DFT results

1. low-density amorphous InGaZnO4 (5.53 g/cm³), O atom (bonded to 1 In, 1 Ga and 2 Zn; 3.54 Å from the defect) at interstitial H (charge -1; as a hydroxyl; nearest metals Zn at 2.6 Å, In at 2.8 Å, Ga at 2.9 Å, Ga at 2.9 Å and In at 3.1 Å): r²SCAN (remark: such values missed their lab check; a learned potential made the glass; it may ionize in a larger cell; metals trap two of the electrons, and in HSE06 such forms are almost never as stable as charge +1) nuclear quadrupole coupling constant C_Q of ¹⁷O 3.39 MHz, quadrupolar asymmetry 0.12
2. amorphous In-Zn oxide (In:Zn = 1:3), O atom (bonded to 1 In and 4 Zn; 2.99 Å from the defect) at an O vacancy (charge 0; the missing O was bonded to 1 In and 3 Zn; nearest metals Zn at 1.7 Å, Zn at 1.9 Å, In at 2.2 Å, Zn at 2.4 Å and Zn at 3.1 Å): r²SCAN (remark: such values missed their lab check; a learned potential made the glass; it may ionize in a larger cell) nuclear quadrupole coupling constant C_Q of ¹⁷O 1.51 MHz, quadrupolar asymmetry 0.68